Relaxed structures from a DFT study of these cases:
- a regular Si-Si bond with added OH near the interface of SiO2 on Si0.75Ge0.25(001) strained to Si
- a regular Si-Si bond near the interface of SiO2 on Si0.75Ge0.25(001) strained to Si

They can include metastable forms and reference structures, such as a clean host or a free molecule. Learned potentials proposed many of the starting structures, and made any amorphous part.

A periodic cell (Ge20H7O70Si113, net moment 1 μB), relaxed in HSE06:
210
Lattice="10.8886 0 0 0 10.8886 0 0.5327 0.1803 30.2467" pbc="T T T"
O 2.822 8.201 0.166
O 8.327 2.727 0.274
Si 1.661 7.109 0.599
Si 3.937 9.325 0.642
Si 1.279 1.292 0.72
Si 4.417 4.128 0.66
Si 7.254 1.58 0.777
Si 7.466 7.387 0.779
Si 9.155 9.112 0.759
Si 9.438 3.794 0.862
Si 2.824 5.432 1.848
Si 5.59 8.215 1.945
Si 2.821 0.042 1.972
Si 8.326 5.537 1.989
Si 0.107 8.21 1.969
Si 5.692 2.778 2.067
Si 8.302 10.863 2.093
Si 0.058 2.626 2.185
Si 4.22 1.409 3.316
Si 1.518 4.086 3.313
Si 4.215 6.788 3.254
Si 1.48 9.556 3.343
Si 7.009 4.159 3.404
Si 9.716 6.819 3.376
Si 6.867 9.564 3.399
Si 9.623 1.288 3.513
Si 2.887 8.181 4.644
Si 2.894 2.774 4.694
Ge 5.544 5.46 4.734
Si 8.319 8.209 4.694
Ge 5.522 0.035 4.776
Si 8.328 2.767 4.771
Ge 0.161 5.424 4.752
Ge 0.136 10.83 4.826
Ge 1.536 1.407 6.12
Si 4.207 4.086 6.141
Ge 1.558 6.843 6.12
Ge 6.966 6.858 6.112
Si 4.173 9.509 6.121
Ge 6.948 1.42 6.161
Si 9.682 4.069 6.16
Si 9.631 9.491 6.181
Si 0.151 2.735 7.525
Si 5.568 2.771 7.529
Si 2.894 5.455 7.523
Si 8.326 5.453 7.481
Si 0.141 8.169 7.514
Si 5.572 8.207 7.495
Si 2.86 10.885 7.495
Si 8.316 10.902 7.528
Si 4.195 1.387 8.829
Si 9.668 6.806 8.846
Si 9.67 1.389 8.887
Si 1.533 4.072 8.859
Si 6.976 4.114 8.853
Si 4.245 6.84 8.871
Si 1.515 9.525 8.861
Si 6.943 9.541 8.861
Si 2.9 2.743 10.23
Si 8.342 2.801 10.231
Ge 11.027 5.42 10.221
Si 2.912 8.215 10.231
Si 8.314 8.168 10.19
Ge 5.538 10.915 10.213
Ge 5.604 5.452 10.263
Ge 11.02 10.863 10.26
Ge 1.564 1.366 11.642
Ge 6.907 1.468 11.578
Si 4.235 4.074 11.644
Ge 1.566 6.8 11.593
Si 9.621 9.473 11.607
Si 9.679 4.11 11.673
Ge 7.003 6.841 11.683
Si 4.232 9.555 11.661
Si 8.22 10.889 12.848
Si 11.012 8.101 12.933
Si 11.065 2.744 12.975
Si 2.942 5.449 13.011
Si 5.615 8.24 13.024
Si 5.578 2.794 13.076
Si 8.373 5.476 13.1
Si 2.909 10.887 13.077
Si 9.599 1.331 14.126
Si 1.58 4.065 14.33
Si 1.468 9.438 14.267
Si 6.986 4.139 14.444
Si 4.266 6.884 14.361
Si 6.978 9.608 14.371
Si 4.264 1.39 14.454
Si 9.743 6.841 14.477
Si 10.571 10.476 15.319
Si 8.336 2.61 15.617
Si 8.816 8.743 15.562
Si 2.752 8.097 15.701
Si 2.964 2.817 15.797
Ge 11.092 5.341 15.792
Ge 5.746 5.689 15.808
Ge 5.598 10.88 15.881
O 11.068 0.237 16.739
O 2.092 2.011 16.949
Si 10.043 3.508 16.896
Si 4.173 4.442 17.022
Si 3.905 9.597 17.028
Si 7.304 1.146 17.135
Si 1.798 6.458 17.149
Si 0.557 1.681 17.37
O 3.01 5.452 17.581
Ge 6.783 7.111 17.611
H 2.976 10.566 17.662
O 8.398 10.934 17.675
Si 8.824 9.354 17.828
H 9.589 3.909 18.242
O 10.312 8.797 18.218
O 4.99 3.868 18.304
O 6.816 1.994 18.435
O 1.161 6.939 18.565
Si 5.109 8.501 18.652
O 0.414 1.437 18.95
Si 6.286 3.358 19.116
O 7.494 4.438 19.203
O 9.543 6.359 19.169
Si 10.681 7.531 19.183
O 8.112 8.932 19.244
Si 7.96 6 19.429
H 7.303 9.426 19.451
O 5.687 9.822 19.515
O 4.469 7.544 19.815
Si 10.89 1.208 20.471
O 5.757 3.037 20.594
O 9.281 1.069 20.725
O 10.986 8.065 20.676
O 7.761 6.289 21.025
O 0.655 10.692 20.971
Si 5.514 10.352 21.055
O 4.575 0.754 21.17
O 0.546 2.495 21.25
O 3.176 2.933 21.285
Si 4.433 7.623 21.434
Si 4.645 2.333 21.519
O 6.996 10.742 21.539
Si 10.9 9.362 21.636
O 1.502 4.879 21.823
Si 8.539 0.164 21.859
O 2.935 7.209 21.852
O 4.828 9.139 21.876
Si 1.744 3.267 21.981
O 9.342 9.658 21.973
O 5.475 6.625 22.144
Si 6.976 6.101 22.426
Si 2.258 6.011 22.691
O 6.958 4.547 22.893
O 5.164 2.564 23.034
O 0.793 9.073 23.012
O 8.626 0.946 23.259
O 3.46 5.226 23.431
O 1.671 2.736 23.497
O 7.612 6.97 23.638
O 1.291 6.632 23.817
Si 6.182 3.508 23.866
H 2.133 3.2 24.2
Si 0.612 8.036 24.232
O 9.949 7.758 24.473
Si 8.061 1.207 24.736
O 7.176 2.558 24.702
Si 8.526 7.225 24.949
O 5.351 4.373 24.951
Si 3.929 5.119 24.959
O 7.17 10.808 25.188
O 2.772 4.202 25.629
O 4.05 6.583 25.604
O 1.267 8.633 25.562
O 9.325 1.458 25.712
O 8.7 5.825 25.756
O 7.917 8.367 25.93
O 5.411 8.854 26.002
H 2.796 10.588 26.053
Si 6.862 9.567 26.189
O 0.747 2.703 26.439
Si 4.52 7.682 26.695
Si 2.106 9.451 26.671
Si 10.131 2.244 26.866
Si 2.022 3.569 26.908
O 9.325 3.615 27.206
Si 8.948 5.195 27.225
O 3.207 8.413 27.294
O 3.096 2.62 27.645
O 5.259 4.178 27.689
O 6.918 10.203 27.683
O 5.373 6.858 27.808
O 1.091 10.007 27.801
O 1.616 4.796 27.86
O 10.165 6.027 27.928
O 5.368 1.474 27.997
O 10.293 1.187 28.088
O 7.581 5.377 28.06
Si 4.558 2.839 28.29
Si 6.005 5.467 28.355
Si 6.149 0.26 28.744
Si 0.559 5.556 28.806
Si 10.998 10.797 28.807
O 9.916 9.756 29.426
O 1.362 6.761 29.522
H 7.731 7.319 29.592
O 5.1 10.225 29.559
O 7.215 0.964 29.721
O 4.425 3.135 29.875
O 10.898 4.496 29.879
H 2.371 2.412 29.999
O 5.775 5.379 29.961
O 0.919 0.402 30.108

A periodic cell (Ge20H7O70Si113, net moment 1 μB), relaxed in HSE06:
210
Lattice="10.8886 0 0 0 10.8886 0 0.5327 0.1803 30.2467" pbc="T T T"
O 2.814 8.199 0.167
O 8.319 2.721 0.272
Si 1.655 7.106 0.601
Si 3.932 9.323 0.639
Si 1.278 1.294 0.721
Si 4.416 4.125 0.652
Si 7.247 1.574 0.779
Si 7.46 7.388 0.776
Si 9.149 9.116 0.756
Si 9.432 3.792 0.851
Si 2.818 5.426 1.846
Si 5.582 8.212 1.945
Si 2.815 0.038 1.973
Si 8.318 5.534 1.983
Si 0.097 8.207 1.97
Si 5.683 2.773 2.066
Si 8.293 10.858 2.099
Si 0.048 2.624 2.181
Si 4.209 1.405 3.32
Si 1.508 4.081 3.313
Si 4.205 6.784 3.254
Si 1.471 9.553 3.343
Si 7 4.156 3.401
Si 9.702 6.814 3.377
Si 6.855 9.557 3.404
Si 9.614 1.288 3.514
Si 2.874 8.176 4.646
Si 2.878 2.766 4.699
Ge 5.531 5.453 4.735
Si 8.3 8.197 4.702
Ge 5.508 0.028 4.781
Si 8.314 2.763 4.772
Ge 0.146 5.417 4.753
Ge 0.125 10.827 4.828
Ge 1.522 1.4 6.132
Si 4.192 4.081 6.142
Ge 1.541 6.839 6.122
Ge 6.945 6.845 6.127
Si 4.157 9.501 6.127
Ge 6.934 1.415 6.164
Si 9.666 4.063 6.166
Si 9.615 9.486 6.178
Si 11.018 2.727 7.536
Si 5.55 2.764 7.531
Si 2.875 5.447 7.524
Si 8.304 5.435 7.497
Si 5.546 8.196 7.508
Si 11.008 8.163 7.513
Si 2.844 10.874 7.508
Si 8.301 10.894 7.529
Si 4.184 1.38 8.838
Si 9.645 6.803 8.848
Si 9.647 1.377 8.898
Si 1.514 4.07 8.865
Si 6.953 4.091 8.874
Si 4.21 6.83 8.888
Si 1.486 9.515 8.868
Si 6.928 9.533 8.861
Si 2.88 2.734 10.231
Ge 11.001 5.418 10.222
Si 2.858 8.196 10.25
Si 8.294 8.165 10.197
Ge 5.531 10.903 10.219
Si 8.307 2.762 10.26
Ge 5.582 5.444 10.271
Ge 10.997 10.853 10.274
Ge 1.546 1.361 11.648
Ge 6.898 1.408 11.639
Si 4.212 4.064 11.646
Ge 1.499 6.796 11.637
Si 4.2 9.547 11.642
Si 9.598 9.464 11.627
Si 9.651 4.102 11.663
Ge 6.978 6.841 11.687
Si 8.219 10.826 12.941
Si 11.041 2.747 12.966
Si 2.905 5.434 13.01
Si 10.941 8.106 12.999
Si 5.568 8.237 13.011
Si 5.549 2.773 13.08
Si 8.353 5.469 13.091
Si 2.901 10.88 13.071
Si 9.593 1.345 14.15
Si 1.545 4.058 14.333
Si 4.231 6.873 14.341
Si 1.469 9.429 14.268
Si 6.957 4.136 14.418
Si 6.912 9.539 14.434
Si 4.236 1.382 14.47
Si 9.655 6.832 14.539
Si 10.7 10.598 15.347
Si 8.333 2.656 15.607
Si 2.756 8.103 15.705
Si 2.951 2.834 15.799
Ge 11.081 5.36 15.79
Ge 5.691 5.654 15.773
Si 8.279 8.273 15.872
Ge 5.589 10.9 15.904
O 0.354 0.322 16.751
Si 10.037 3.544 16.904
Si 4.157 4.436 16.992
Si 3.895 9.609 17.041
Si 7.336 1.186 17.115
O 2.135 2.14 17.061
Si 1.803 6.463 17.14
Si 0.597 1.775 17.421
Ge 6.803 7.105 17.452
O 8.52 0.146 17.597
O 3.005 5.448 17.574
H 2.956 10.552 17.699
Si 8.931 9.457 17.763
H 9.578 3.94 18.248
O 10.403 8.87 18.166
O 4.995 3.853 18.257
O 6.852 2.007 18.436
O 1.178 6.955 18.556
Si 5.175 8.507 18.594
O 0.389 1.508 18.983
Si 6.296 3.382 19.082
O 7.487 4.484 19.146
O 9.544 6.429 19.099
Si 10.701 7.586 19.14
O 8.183 9.017 19.156
Si 7.964 6.048 19.343
H 7.368 9.496 19.37
O 5.737 9.832 19.465
O 4.606 7.507 19.762
Si 10.878 1.241 20.499
O 5.764 3.086 20.564
O 10.989 8.097 20.643
O 9.27 1.091 20.74
O 7.739 6.336 20.942
Si 5.528 10.367 21
O 0.65 10.718 20.961
O 4.606 0.782 21.105
O 0.538 2.509 21.301
O 3.182 2.937 21.269
Si 4.474 7.623 21.377
Si 4.662 2.356 21.482
O 6.997 10.738 21.532
Si 10.902 9.382 21.617
O 1.515 4.885 21.823
O 2.971 7.188 21.76
O 4.806 9.159 21.798
Si 8.536 0.164 21.859
Si 1.764 3.275 21.992
O 9.343 9.661 21.958
O 5.506 6.669 22.155
Si 7.011 6.129 22.376
Si 2.293 6.027 22.653
O 6.984 4.573 22.847
O 5.192 2.584 22.995
O 0.802 9.095 22.987
O 8.629 0.93 23.265
O 3.488 5.247 23.409
O 1.725 2.745 23.509
O 7.69 6.981 23.578
Si 6.207 3.536 23.825
O 1.347 6.674 23.781
H 2.189 3.216 24.205
Si 0.651 8.063 24.213
O 9.999 7.76 24.491
Si 8.062 1.224 24.733
O 7.2 2.588 24.668
O 5.376 4.394 24.917
Si 3.951 5.135 24.939
Si 8.556 7.24 24.921
O 7.153 10.843 25.2
O 1.319 8.675 25.529
O 2.796 4.217 25.617
O 4.063 6.594 25.594
O 9.329 1.471 25.706
O 8.699 5.844 25.744
O 7.927 8.392 25.879
O 5.419 8.859 25.999
H 2.83 10.621 26.1
Si 6.867 9.579 26.178
O 0.757 2.717 26.422
Si 4.529 7.686 26.691
Si 2.128 9.469 26.676
Si 10.143 2.256 26.854
Si 2.035 3.581 26.892
O 9.335 3.628 27.19
Si 8.953 5.207 27.21
O 3.217 8.416 27.296
O 3.105 2.627 27.629
O 5.274 4.173 27.676
O 6.925 10.193 27.683
O 1.621 4.802 27.849
O 5.379 6.856 27.803
O 1.087 9.999 27.795
O 10.172 6.037 27.914
O 5.371 1.467 27.991
O 10.307 1.197 28.076
O 7.589 5.383 28.051
Si 4.567 2.836 28.278
Si 6.013 5.465 28.347
Si 6.15 0.252 28.741
Si 0.559 5.555 28.796
Si 11 10.803 28.799
O 9.914 9.77 29.426
O 1.358 6.756 29.523
H 7.721 7.322 29.589
O 5.096 10.219 29.554
O 7.211 0.956 29.723
O 4.429 3.134 29.863
O 10.887 4.491 29.862
H 2.377 2.423 30.01
O 5.778 5.374 29.953
O 0.928 0.408 30.096

A periodic cell (Ge20H7O70Si113, charge -1), relaxed in HSE06:
210
Lattice="10.8886 0 0 0 10.8886 0 0.5327 0.1803 30.2467" pbc="T T T"
O 2.828 8.212 0.157
O 8.329 2.74 0.268
Si 1.668 7.122 0.597
Si 3.942 9.336 0.639
Si 1.284 1.297 0.712
Si 4.422 4.139 0.663
Si 7.259 1.591 0.773
Si 7.474 7.397 0.779
Si 9.164 9.121 0.762
Si 9.44 3.803 0.868
Si 2.83 5.444 1.847
Si 5.598 8.227 1.94
Si 2.829 0.054 1.967
Si 8.333 5.549 1.991
Si 0.119 8.223 1.969
Si 5.702 2.792 2.066
Si 8.311 10.876 2.088
Si 0.063 2.63 2.179
Si 4.229 1.421 3.311
Si 1.524 4.095 3.307
Si 4.224 6.801 3.251
Si 1.492 9.569 3.342
Si 7.018 4.171 3.406
Si 9.729 6.83 3.372
Si 6.876 9.577 3.392
Si 9.631 1.3 3.513
Si 2.901 8.197 4.643
Si 2.905 2.788 4.687
Ge 0.173 5.436 4.747
Ge 5.557 5.478 4.734
Si 8.334 8.226 4.684
Ge 5.534 0.05 4.77
Si 8.34 2.781 4.771
Ge 0.151 10.847 4.824
Ge 1.552 1.425 6.118
Si 4.219 4.101 6.135
Ge 1.571 6.857 6.116
Ge 6.986 6.879 6.106
Si 4.189 9.525 6.118
Ge 6.959 1.433 6.158
Si 9.696 4.086 6.158
Si 9.645 9.507 6.172
Si 0.169 2.756 7.522
Si 5.582 2.788 7.523
Si 2.911 5.47 7.518
Si 8.345 5.477 7.477
Si 0.156 8.188 7.506
Si 5.596 8.228 7.49
Si 2.879 10.905 7.491
Si 8.334 10.916 7.521
Si 4.215 1.406 8.829
Si 6.991 4.137 8.839
Si 9.69 6.829 8.845
Si 9.685 1.407 8.875
Si 1.552 4.092 8.861
Si 4.27 6.855 8.857
Si 1.532 9.544 8.85
Si 6.967 9.561 8.863
Si 2.919 2.761 10.232
Si 8.361 2.829 10.209
Ge 11.059 5.454 10.222
Si 2.943 8.236 10.206
Si 8.335 8.185 10.196
Ge 5.57 10.944 10.214
Ge 11.032 10.88 10.246
Ge 5.62 5.468 10.257
Ge 1.574 1.38 11.631
Ge 6.933 1.515 11.574
Si 4.255 4.094 11.648
Ge 1.616 6.83 11.588
Si 9.646 9.495 11.607
Si 4.259 9.57 11.64
Si 9.696 4.138 11.652
Ge 7.018 6.849 11.683
Si 8.246 10.927 12.831
Si 11.058 8.129 12.919
Si 11.082 2.781 12.952
Si 2.981 5.478 13.023
Si 5.631 8.255 13.016
Si 2.932 10.897 13.047
Si 5.602 2.829 13.09
Si 8.391 5.481 13.096
Si 9.628 1.373 14.104
Si 1.594 4.091 14.317
Si 1.516 9.462 14.265
Si 7.011 9.628 14.327
Si 4.265 1.401 14.428
Si 4.312 6.897 14.397
Si 9.767 6.875 14.425
Si 7.005 4.167 14.487
Si 10.608 10.514 15.273
Si 8.926 8.835 15.421
Si 8.332 2.576 15.63
Si 2.765 8.1 15.718
Si 2.974 2.83 15.78
Ge 11.085 5.357 15.766
Ge 5.574 10.866 15.832
Ge 5.821 5.763 15.895
O 11.043 0.249 16.732
O 2.091 2.025 16.928
Si 10.039 3.515 16.873
Si 4.205 4.456 17.008
Si 7.271 1.058 17.119
Si 3.943 9.572 17.05
Si 1.791 6.443 17.153
Si 0.552 1.69 17.35
O 3.017 5.442 17.563
O 8.22 10.725 17.607
Ge 6.896 7.224 17.722
H 3.018 10.551 17.679
Si 8.601 9.081 17.76
O 10.151 8.522 18.049
H 9.592 3.921 18.218
O 4.978 3.82 18.294
O 6.817 1.944 18.417
O 1.144 6.87 18.582
Si 5.131 8.467 18.707
O 0.402 1.459 18.937
Si 6.271 3.299 19.106
Si 10.617 7.43 19.146
O 7.465 4.385 19.238
O 9.548 6.202 19.268
O 8.246 8.996 19.414
Si 7.939 5.945 19.477
H 7.427 9.453 19.626
O 5.667 9.802 19.574
O 4.385 7.561 19.856
Si 10.863 1.196 20.447
O 5.731 2.96 20.583
O 10.926 8.07 20.606
O 9.255 1.066 20.72
O 0.623 10.674 20.934
O 7.75 6.235 21.081
Si 5.494 10.324 21.101
O 4.528 0.709 21.233
O 0.525 2.465 21.259
O 3.155 2.912 21.295
Si 4.618 2.295 21.528
Si 4.399 7.611 21.467
Si 10.86 9.341 21.586
O 6.968 10.75 21.595
O 1.477 4.855 21.834
Si 8.523 0.167 21.862
O 2.903 7.203 21.904
O 4.83 9.107 21.944
Si 1.72 3.24 21.982
O 9.333 9.672 22.019
O 5.437 6.588 22.16
Si 6.939 6.075 22.453
Si 2.223 5.987 22.706
O 6.932 4.523 22.933
O 5.134 2.548 23.044
O 0.778 9.021 22.951
O 8.621 0.975 23.257
O 3.428 5.2 23.443
O 1.651 2.717 23.505
O 7.557 6.955 23.675
O 1.247 6.596 23.835
Si 6.148 3.481 23.885
H 2.123 3.188 24.196
Si 0.583 8.024 24.195
O 9.917 7.769 24.457
Si 8.053 1.204 24.733
O 7.137 2.532 24.733
O 5.318 4.345 24.974
Si 3.909 5.11 24.964
Si 8.507 7.219 24.951
O 7.184 10.786 25.182
O 1.243 8.645 25.519
O 2.748 4.208 25.645
O 4.047 6.579 25.597
O 9.312 1.466 25.718
O 8.714 5.82 25.758
O 7.907 8.348 25.958
O 5.403 8.859 26.006
H 2.78 10.589 26.021
Si 6.861 9.561 26.191
O 0.735 2.703 26.46
Si 2.083 9.453 26.632
Si 4.504 7.685 26.684
Si 10.115 2.247 26.874
Si 2.01 3.571 26.922
O 9.314 3.619 27.223
Si 8.944 5.201 27.23
O 3.181 8.414 27.263
O 3.091 2.625 27.656
O 5.251 4.189 27.693
O 6.916 10.211 27.68
O 5.351 6.867 27.81
O 1.073 10.012 27.767
O 1.612 4.801 27.874
O 10.159 6.032 27.94
O 5.367 1.486 27.996
O 10.275 1.188 28.096
O 7.571 5.396 28.052
Si 4.555 2.848 28.294
Si 5.995 5.481 28.354
Si 6.151 0.271 28.74
Si 0.557 5.567 28.814
Si 10.999 10.798 28.795
O 9.926 9.756 29.426
O 1.361 6.776 29.522
H 7.744 7.329 29.59
O 5.1 10.237 29.554
O 7.217 0.976 29.717
O 4.43 3.143 29.88
O 10.903 4.508 29.889
H 2.374 2.427 29.998
O 5.775 5.393 29.96
O 0.943 0.404 30.082
